[DFT-LDA] HfVZrCrN4 [Pmm2] (remark: doubtful: it includes the strain energy of another functional's geometry): E_f = -1.7 eV atom⁻¹
[GGA-PBEsol] Al4Fe8U [#12], germanium replacing aluminum (Ge_Al), site fraction 1/8 (remark: doubtful): lattice constant a = 9.616 angstrom, cell length b = 8.366 angstrom, c-axis length = 4.727 angstrom, average nearest-neighbor distance at the 14-coordinate dopant site = 2.723 angstrom, relative variation of the volume per atom = 0.510 %
[HSE] Sn4AuSb(001) [#15], 11.8 Å thin film: electronic DOS in a window of about ±0.2 eV centered on the Fermi energy = 0.397 states/eV per atom
[GGA-PBEsol] MgCdHgTe3 [Cm]: shear sound speed (polycrystalline) = 1.493 km s⁻¹, Debye temperature derived from elastic moduli = 154.3 K